DFT results

With r2SCANh, we obtain for orthorhombic ordered K0.5Li0.5LuO2 (space group No. 38) a magnetic moment per atom of 0.00 μ_B/atom.
Calculations on monoclinic CoNa2O8P2Sr (space group No. 14) with r2SCAN meta-GGA (remark: the magnetic order is undecided) yield a magnetic moment per atom of 0.00 μ_B/atom.
Calculations on monoclinic Al2NiScY (space group No. 12) with r2SCAN meta-GGA yield a magnetic moment per atom of 0.00 μ_B/atom.
Calculations on hexagonal Ba3La2Si3 (space group No. 193) with r2SCAN meta-GGA yield a magnetic moment per atom of 0.00 μ_B/atom.
With r2SCAN meta-GGA, we obtain for monoclinic CoScSn (space group No. 8) a magnetic moment per atom of 0.00 μ_B/atom.
With HSE06 hybrid DFT, we obtain for orthorhombic F5FeKRb2 (space group No. 25) a magnetic moment per atom of 0.00 μ_B/atom.
With HSE06+D3, we obtain for monoclinic I6Li3Y (space group No. 12) a magnetic moment per atom of 0.00 μ_B/atom.
With r2SCAN meta-GGA, we obtain for rhombohedral NaNbO6Te (space group No. 146) a magnetic moment per atom of 0.00 μ_B/atom.
With r2SCAN+rVV10, we obtain for monoclinic BrNi2O4Sr (space group No. 11) (remark: the magnetic order is undecided) a magnetic moment per atom of 0.12 μ_B/atom.
With r2SCAN+rVV10, we obtain for trigonal CuI (space group No. 164) a magnetic moment per atom of 0.00 μ_B/atom.
Calculations on Ba2ThF8 (space group I4/mmm) with r2SCAN meta-GGA yield a magnetic moment per atom of 0.00 μ_B/atom.
With r2SCAN+rVV10, we obtain for Ag2ScAlSe4 (space group I-4) a magnetic moment per atom of 0.00 μ_B/atom.
With r2SCAN meta-GGA, we obtain for triclinic Na3NiO3 (space group No. 2) a magnetic moment per atom of 0.00 μ_B/atom.
With DFT (PBE), we obtain for tetragonal LiLuO2 (space group No. 141) a magnetic moment per atom of 0.00 μ_B/atom.
Calculations on monoclinic CuNa2Se3Y (space group No. 11) with HSE06 hybrid DFT yield a magnetic moment per atom of 0.00 μ_B/atom.
Calculations on hexagonal Ba5Bi3 (space group No. 193) with r2SCAN meta-GGA yield a magnetic moment per atom of 0.12 μ_B/atom.
Calculations on half-Heusler BiNiY (space group No. 216) with r2SCAN meta-GGA yield a magnetic moment per atom of 0.00 μ_B/atom.
Calculations on α-BeH2 (space group No. 72) with r2SCAN meta-GGA yield a magnetic moment per atom of 0.00 μ_B/atom.
With r2SCAN+rVV10, we obtain for Rb2Si2C8O5 (space group R3) a magnetic moment per atom of 0.00 μ_B/atom.
With r2SCAN meta-GGA, we obtain for rhombohedral O8Se2SrTl2 (space group No. 166) a magnetic moment per atom of 0.00 μ_B/atom.
With r2SCAN meta-GGA, we obtain for orthorhombic NiSe (space group No. 29) a magnetic moment per atom of 0.00 μ_B/atom.
Calculations on cubic Na3Se4SnTl (space group No. 215) with r2SCAN meta-GGA yield a magnetic moment per atom of 0.00 μ_B/atom.
With r2SCAN+D4, we obtain for triclinic C6Cl8N2S2 (space group No. 2) a magnetic moment per atom of 0.00 μ_B/atom.
Calculations on trigonal Be2MgN2 (space group No. 164) with HSEsol yield a magnetic moment per atom of 0.00 μ_B/atom.
With r2SCAN meta-GGA, we obtain for hexagonal K2Nb3Se6Tc3 (space group No. 174) a magnetic moment per atom of 0.00 μ_B/atom.
With optB86b-vdW, we obtain for trigonal ISiTh (space group No. 164) a magnetic moment per atom of 0.00 μ_B/atom.
Calculations on tetragonal Cl4CsOU (space group No. 83) with r2SCAN meta-GGA yield a magnetic moment per atom of 0.00 μ_B/atom.
Calculations on cubic BaCsP (space group No. 216) with r2SCAN meta-GGA yield a magnetic moment per atom of 0.00 μ_B/atom.
Calculations on ThTaN3 (space group Pnma) with DFT (PBE) yield a magnetic moment per atom of 0.00 μ_B/atom.
Calculations on trigonal Li2MnO6Te (space group No. 163) with DFT (PBE) yield a magnetic moment per atom of 0.00 μ_B/atom.
With DFT (PBE), we obtain for tetragonal Ba3ClS4Sc (space group No. 140) a magnetic moment per atom of 0.00 μ_B/atom.
Calculations on orthorhombic FeMnP2 (space group No. 26) with r2SCAN meta-GGA yield a magnetic moment per atom of 0.00 μ_B/atom.